Calculated properties

amorphous mixed oxide of indium, gallium and zinc in the atomic proportions 2:3:1, O atom (bonded to 1 In, 1 Ga and 1 Zn; 2.84 Å from the defect) at an O vacancy with one H 3.4 Å away (charge -1; as H on metal; the missing O was bonded to 2 In, 1 Ga and 1 Zn; the metals nearest to the vacant site are In at 1.5 Å, In at 1.8 Å, In at 2.6 Å, In at 2.8 Å and Ga at 3.4 Å) by HSE06 on r2SCAN geometries (remark: such values missed their lab check; a learned potential made the glass; metals trap two of the electrons, and in HSE06 such forms are almost never as stable as charge +1) → ¹⁷O NMR quadrupolar coupling parameter C_Q 5.40 MHz